Simulation summary

| compound | symmetry | case | theory | remark | result |
|---|---|---|---|---|---|
| CoP2 | P21/c | - | PBEsol | without LO-TO splitting | highest Γ-point phonon frequency 488 1/cm |
| tetragonal CaPt2P2 | I4/mmm, no. 139 | - | r2SCAN | - | magnetization M 0.00 Bohr magnetons per atom |
| tetragonal Ba5Hf3Sb2O15 | P4/nmm, no. 129 | no spin | r2SCAN | - | density 7.59 g/cm³; atomization energy per atom 6.16 eV atom⁻¹ |
| tetragonal Li4Au2InGe | P-4m2, no. 115 | - | r2SCAN | - | magnetization M 0.00 Bohr magnetons per atom |
| cubic LiMgCd2 | Fm-3m, no. 225 | - | r2SCAN | - | energy width of the hyperbolic regime 0.00 eV; chroma in the L*a*b* color space 1; L* 95; a* value -1; b* color value (+ yellow, − blue) 0.00; lowest principal plasma energy 8.04 eV |
| tetragonal CaHgPb2 | P4/mmm, no. 123 | - | r2SCAN | - | energy width of the hyperbolic regime 0.00 eV; chroma in the L*a*b* color space 4; L* 90; a* value 2; b* color value (+ yellow, − blue) 3; lowest principal plasma energy 6.48 eV |
| trigonal SbPoI | P3m1, no. 156 | - | HSE06 with spin-orbit coupling | - | fraction of the CBM spin texture along a single axis (HSE06) 50 %; CBM spin splitting (HSE06) 190 meV; HSE06+SOC band gap 0.19 eV; HSE06 VB-edge uniaxial spin fraction 50 %; VB-edge spin splitting Δv from HSE06 385 meV; αR (CBM, HSE06) 1.48 eV Å |
| hexagonal Ta3Te3Se | P63/m, no. 176 | no spin | r2SCAN+rVV10 | - | heat of formation -0.47 eV atom⁻¹ |